An In atom (bonded to 6 O; 3.04 Å from the defect) at interstitial H (charge +1; as a hydroxyl; nearest metals Zn at 2.4 Å, Ga at 2.5 Å, Ga at 2.5 Å, In at 2.6 Å and In at 3.0 Å) in amorphous InGaZnO4 of low density (5.53 g/cm³) was studied in r2SCAN (remark: such values missed their lab check, which had only other elements; a learned potential made the glass), where its quadrupole coupling C_Q of ¹¹⁵In equals 145 MHz and its field-gradient asymmetry η equals 0.44.